First-principles data

Ta2MoMn (P4/mmm); HSE06; near-Fermi-level density of states (DOS, window half-width ≈ 0.2 eV): 0.623 states/eV per atom; avg. Fermi velocity vF: 4.988 10⁵ m/s
Cu2GaAlO4 (Pmma), point defect F_i^{0}, 32 atoms per supercell, pure elements as reference; r2SCAN; energy of formation: -1.83 eV
SrZn2AlSi (I4mm), (100) face, 10.6 Å thick layer; HSE12s; near-Fermi-level density of states (DOS, window half-width ≈ 0.2 eV): 0.246 states/eV per atom
Co4Ni3Pt3 (Cmmm); r2SCAN; net magnetic moment μ: 1.13 Bohr magnetons per atom
MgPb2S2Se (I4/mmm), point defect As_Se, 1/5 substitution; r2SCAN+rVV10; calculated gap between the highest occupied and lowest unoccupied levels: 0.000 eV
Cu3Al4 (R3m), (11-20) face, 4.1 Å thick layer; r2SCAN (remark: doubtful: the cells may differ in a second way, such as a distortion that only some of them made, so their differences needn't come from the stated change); mean nearest-neighbor separation: 2.459 Å; film thickness (nucleus to nucleus): 2.928 Å; shortest interatomic distance: 2.351 Å
Y2ScGa9 (P4/mmm), neutral Ga vacancy (site 3 of 4), 48-atom cell, from the pure elements; MACE-MPA-0 (machine-learned potential); energy of formation: 0.83 eV
ScW (P4/nmm), (001) face, 7.5 Å thick layer; HSE06 (remark: doubtful: it includes the strain energy of another functional's geometry); γ_surf: 0.79 J m-2
CaPd3Au2 (P6/mmm), Pt substituting for Pd, 11.1% Pt; HSE06; near-Fermi-level density of states (DOS, window half-width ≈ 0.4 eV): 0.338 states/eV per atom
GaSi2P (I-42d); PBEsol; C44: 67.79 GPa; Hill-averaged Poisson ratio: 0.228; theoretical Vickers hardness (Hv, empirical model): 8.376 GPa; polycrystalline P-wave velocity: 6.933 km/s; S-wave velocity of the polycrystalline material: 4.115 km/s; Debye temperature from elastic constants: 500.8 K
PtPdAgGa (P4mm); r2SCAN; lattice constant a: 2.918 Å; lattice constant c: 7.181 Å
MnFe (P-3m1), (10-10) face, 8.5 Å thick layer; PBEsol (remark: doubtful); γ_surf: 3.39 J m-2
HfCu2In (Fm-3m), (110) face, 6.7 Å thick layer; LDA; near-Fermi-level density of states (DOS, window half-width ≈ 0.2 eV): 0.684 states/eV per atom
Pt3Ga (I4/mcm), (101) face, 6.7 Å thick layer; rev-vdW-DF2 (remark: doubtful: it includes the strain energy of another functional's geometry); γ_surf: 1.80 J m-2
Pt4S2Se3Te3 (Pm), point defect Se_Te^{0} (site 3 of 3), 24-atom host supercell; HSE06; near-Fermi-level density of states (DOS, window half-width ≈ 0.4 eV): 0.194 states/eV per atom
CoPtNi2Al4 (P4mm), (110) face, 6.1 Å thick layer; r2SCAN; γ_surf: 1.70 J m-2